Simulation summary

Q: What does SOGGA give for Sc$_2$PdGa$_3$ (10$\bar{1}$0) (P6$_3$/mmc, No. 194) (t$_{film}$ = 13.7 Å)?
A: The density of states N(E) averaged over approximately E$_F$ ± 0.2 eV is 0.841 states/eV per atom.

Task: estimate the r2SCAN meta-GGA result for ordered TiTa$_{0.5}$Nb$_{0.5}$O$_4$ (010) (Immm, No. 71) (t$_{film}$ = 9.9 Å).
Answer: density of states N(E) averaged over approximately E$_F$ ± 0.2 eV 0.181 states/eV per atom, near-E$_F$ spin polarization 93.93 % and highest spin moment of any atom 0.713 μB

Q: What does GGA-PBEsol give for CaYAgAl (110) (F$\bar{4}$3m, No. 216) (t$_{film}$ = 10.2 Å) (remark: doubtful)?
A: The density of states N(E) averaged over approximately E$_F$ ± 0.2 eV is 0.685 states/eV per atom.

Task: estimate the HSE06 hybrid DFT result for Fe$_2$Ni$_5$ (001) (C2/c, No. 15) (t$_{film}$ = 12.7 Å).
Answer: density of states N(E) averaged over approximately E$_F$ ± 0.2 eV 0.199 states/eV per atom, near-E$_F$ spin polarization 8.03 % and highest spin moment of any atom 3.392 μB

Q: What does GGA-PBEsol give for Zr$_2$Ir (I4/mcm, No. 140)?
A: The density of states N(E) averaged over approximately E$_F$ ± 0.2 eV is 1.192 states/eV per atom.

Task: estimate the r2SCAN+D4 result for a 2D sheet of Ga$_2$S$_2$Te (R$\bar{3}$m, No. 166) (1 layer thick).
Answer: density of states N(E) averaged over approximately E$_F$ ± 0.2 eV 0.217 states/eV per atom

Q: What does vdW-DF-cx give for the (100) surface of Pd6CuZn2 (Fmmm) (8.0 Å film) (remark: doubtful)?
A: The density of states N(E) averaged over approximately E$_F$ ± 0.2 eV is 0.596 states/eV per atom.

Task: estimate the GGA-PBEsol result for Pd4Sn (Fdd2).
Answer: density of states N(E) averaged over approximately E$_F$ ± 0.2 eV 0.543 states/eV per atom

Q: What does GGA-PBEsol give for a (110) film of DyAl (about 10 Å thick, with Lu for the outermost Dy)?
A: The density of states N(E) averaged over approximately E$_F$ ± 0.2 eV is 2.299 states/eV per atom, the near-E$_F$ spin polarization is -79.63 % and the highest spin moment of any atom is 4.681 μB.

Task: estimate the HSE06 hybrid DFT result for Pd$_2$NiF$_8$ (100) (C2/m, No. 12) (t$_{film}$ = 13.4 Å) (remark: not the ground state).
Answer: density of states N(E) averaged over approximately E$_F$ ± 0.2 eV 0.072 states/eV per atom, near-E$_F$ spin polarization -9.18 % and highest spin moment of any atom 1.758 μB

Q: What does DFT-LDA give for CoPdP (100) (P4/nmm, No. 129) (t$_{film}$ = 7.1 Å) (remark: doubtful)?
A: The density of states N(E) averaged over approximately E$_F$ ± 0.2 eV is 0.577 states/eV per atom.

Task: estimate the GGA-PBEsol result for the (100) surface of HfNiGe2 (Pmn21) (5.8 Å film).
Answer: density of states N(E) averaged over approximately E$_F$ ± 0.2 eV 0.617 states/eV per atom